Computed values

formula	symmetry	theory	result
rhombohedral Cu3Hf3S8	R-3m	DFT (r2SCAN)	mean Bader charge (Cu) 0.67 e; mean Bader charge (Hf) 2.23 e; mean Bader charge (S) -1.09 e
monoclinic KTlZnBr4	P21/m	r2SCAN shifted to the HSE06 gap+SOC	refractive index at long wavelengths 1.91; electronic permittivity 3.64; refractive index at 589 nm 1.97; birefringence at long wavelengths 0.060; birefringence at 589 nm 0.069; Abbe number 22
CrFe5Ir6	Immm	DFT (r2SCAN)	electrons per atom (filled shells, Cr 3d) 4.9; band centre from the Fermi level (filled shells, Cr 3d) -2.57 eV; electrons per atom (filled shells, Fe 3d) 6.4; band centre from the Fermi level (filled shells, Fe 3d) -3.85 eV; electrons per atom (filled shells, Ir 5d) 8.1; band centre from the Fermi level (filled shells, Ir 5d) -3.42 eV
beta-MoB2	-	DFT (r2SCAN)	elastic constant (C11) 597 GPa; elastic constant (C12) 123 GPa; elastic constant (C13) 172 GPa; elastic constant (C33) 692 GPa; elastic constant (C44) 239 GPa; elastic constant (C14) 21.0 GPa